DFT results

| Compound | Case | Method | Result |
|---|---|---|---|
| BaGaAlTe<sub>4</sub> | (100) thin film, approximately 8 Å thick, indexed in the ordered unit cell, with S on the outermost Te sites | HSE06 | calculated minimum direct energy gap 3.025 eV |
| delafossite copper indium oxide | Nb<sub>In</sub>, substituted fraction x = 1/7 | r2SCAN | ΔE<sub>sub</sub> -0.75 eV |